First-principles data

We ran r2SCAN+rVV10 on a surface O atom (bonded to 2 Ti, and to Si of the adsorbate; 0.2 Å above the adsorbate-free surface's top heavy atom) beside the adsorbed product of the step Si2Cl6 → SiCl3* + SiCl3* (SiCl3 = trichlorosilyl) on bare r-TiO2(110) (rutile phase) (0.87 nm⁻² coverage) (remark: the product may have lower forms) and found that its smallest bonded O–Ti distance is 2.13 angstrom, its maximum O–Ti bond length is 2.14 angstrom and its r(O_surf–Si_ads) is 1.62 angstrom.
We ran RPBE on rescaled r2SCAN geometries on a free-standing 1.88 nm thick (112) film of Al3Hf [I4/mmm] (D022 structure, 8 atomic layers) (remark: this method missed its lab check on elements' work functions) and found that its Φ is 3.88 eV.
We ran r2SCAN+rVV10 on rev-vdW-DF2 geometries on an ordered monolayer of the alcohol C10H5F17O (R-OH → RO* + ½ H2, R = 1H,1H,2H,2H-perfluorodecyl) on (111) face of bare silver (packing density 2.32 molecules/nm², 1 per supercell) (remark: not checked against measurements) and found that its average reaction energy per adsorbate (uncoated surface and gas as reference, negative = favourable) is -0.77 eV and its work function Φ of the uncoated substrate is 4.52 eV.
We ran PBEsol on HSE06 geometries on a substitutional Y impurity at the Hf site paired with a substitutional F impurity at the O site in HfSiO4 [#141] (charge +1, spin 1/2, about Cs symmetry, nucleus: O with 1 Si at 1.61 Å, 1 Y at 2.20 Å and 1 Hf at 2.23 Å, 2.98 Å from the atom with the most spin, mean of 2 alike) and found that its isotropic ¹⁷O hyperfine constant A_iso is -1.89 MHz, its electron–nuclear dipolar coupling constant T for ¹⁷O (A∥ = A_iso + 2T) is -5.47 MHz and its local spin population from Voronoi analysis is 0.035 electrons.
We ran DFT-r2SCAN on cleavage through a sheet of Fe on Co sites in the (111) plane of CoSi2 [#225] (fluorite lattice, Fe sheet at 2.05 per nm² = 1 per 4 2D primitive cells, neutral cell, interplanar spacing at the cut 1.53 Å, Si termination on both cleaved faces) and found that its unrelaxed cleavage energy at full separation is 3.421 J/m².
We ran LC-ωPBE-D3(BJ)/SMD//B3LYP-D4 on HF-mediated Si–N bond cleavage in the SiF3-NHSiH3 cluster model of SiN_x in water (etchant 1 mol dm⁻³, 1 additional explicit solvent water, associative mechanism) (remark: this method missed its lab check) and found that its ΔG(separated reactants → reactant complex) at 25 °C is 25.8 kJ/mol, its relative Gibbs energy of TS1 (Si-F bond forming and H transfer, 25 °C, separated reactants taken as zero) is 34.0 kJ/mol, its Gibbs energy change from the separated reactants to the first intermediate (adduct) at 25 °C is 28.6 kJ/mol, its Gibbs free energy change from the isolated reactants to the second transition state (hydrogen transfer) at 25 °C is 50.8 kJ/mol, its Gibbs free energy of the second intermediate (adduct) relative to the separated reactants at 25 °C is -28.2 kJ/mol and its free energy of the Si–O bond-forming transition state TS3 relative to the isolated reactants at 25 °C is -16.7 kJ/mol.
When NaCl [#225] (tensile axis ∥ [110], all other σij = 0) is calculated with RPBE (remark: past the first instability in r2SCAN), the σ_true at 21.2% tensile strain is 3.42 GPa, the σ_true at 21.9% tensile strain is 3.43 GPa, the σ_true at 22.5% tensile strain is 3.46 GPa, the σ_true at 23.1% tensile strain is 3.47 GPa, the σ_true at 23.8% tensile strain is 3.48 GPa and the σ_true at 24.4% tensile strain is 3.49 GPa.
When the reaction CH3OH* → CH2OH* + H* on Ir(111) precovered with 1.9 (MeCp) per nm² (1.61 nm² cell) is calculated with harmonic transition-state theory on rev-vdW-DF2 (remark: this method missed its lab check on clean surfaces' barriers), the base-10 logarithm of the forward reaction rate constant in s⁻¹ at 200 °C is 4.6, the base-10 logarithm of the forward reaction rate constant in s⁻¹ at 300 °C is 5.8, the base-10 logarithm of the forward reaction rate constant in s⁻¹ at 400 °C is 6.6 and the log10 of the reverse reaction rate per site in s⁻¹ at unit coverages and 300 °C is 5.9.